| formula | case | theory | remark | (-3/-4) charge transition level above the VBM of 4H-SiC [eV] |
|---|---|---|---|---|
| Si vacancy near the SiO2/4H-SiC interface on the polar faces (model 4) | 4H-SiC(000-1)/SiO2, C face, interface 2, 6.4 Å inside the SiC, site coordination 4 C | HISS | one site in one model; one charge is only metastable; the same calculation in HSE06 missed its lab check | 3.75 |